First-principles data

crystal; symmetry; system; functional; remark; result
CaLaFe2O6; R32; -; r2SCAN; -; "N(E) within ~0.4 eV of EF 0.224 states/eV per atom; spin polarization near the Fermi level -2.09 %; highest spin moment of any atom 3.607 μB"
Ba5InAl5; P-6m2; Ga substituting for Al (4-fold site), 1 in 15; r2SCAN; doubtful: the cells may differ in a second way, such as a distortion that only some of them made, so their differences needn't come from the stated change; substitution energy -0.45 eV
Y2IrPt3Al4; P-4m2; Sn substituting for Al (site 1 of 3), 1 in 16; HSE12; -; N(E) within ~0.4 eV of EF 0.403 states/eV per atom
ScNiAlN; P4/nmm; (100) face, 9.9 Å film; HSE06; -; work function Φ 3.55 eV